compound & space group & case & method & remark & result \\
\hline
TiMoAuAl$_{5}$ & Pmm2 & - & GGA-PBEsol & - & elastic Debye temperature 463.3 K \\
Zr2SnSe6 & P-31m & - & r2SCAN+rVV10 & - & formation energy -1.14 eV per atom \\
Ag$_{2}$CuNTe$_{4}$ & P$\bar{4}$2c & - & HSE & doubtful: it includes the strain energy of another functional's geometry & energy relative to the I-4 order 7.461 meV/atom \\
GaAlSTeSe & P1 & P1 order with 43% unlike pairs & PET-OMAD-S (machine-learned potential) & - & volume 25.9 Å³ per atom \\